DFT results

crystal  symmetry  system  functional  remark  result
CrCdAlF₆  P312  -  hybrid DFT (HSE06)  -  lowest optical phonon frequency at Γ (imaginary shown as negative) -59.88 cm⁻¹
Ge₃C  P6₃mc  -  DFT (r2SCAN)  -  lattice constant a 3.611 Å; cell parameter along the c axis 12.14 Å; crystal density 5.571 g/cc; average nearest-neighbour interatomic distance 2.129 Å
NbPt₂S₂Se₄  P3m1  -  rVV10  -  elastic stiffness constant C33 37.62 GPa; elastic stiffness constant C44 17.38 GPa; Poisson's ratio (Hill) 0.264
SnSi2Ge3  P3m1  -1% biaxial strain in the (0001) plane  hybrid DFT (HSE06)  doubtful  calculated band gap 0.3 eV
Mn2CoSn  F-43m  +2% biaxial strain in the (111) plane, other dimensions held  SCAN  doubtful: the run may have ended in a false, metastable or unconverged electronic or spin state  spin polarization ratio near the Fermi energy 68.22 %; highest spin moment of any atom 3.839 Bohr magnetons
TiNbWAl  I4/mmm  -  RPA@r2SCAN  -  E_form -0.2 eV atom⁻¹
Cs₂CaZn₂Se₃S  Cm  -  DFT-PBEsol  without LO-TO splitting  ω_max(Γ) 252 cm⁻¹
CaYTeSe  R3m  -  DFT-PBEsol  -  electrical resistivity at 300 K 35 μΩ·cm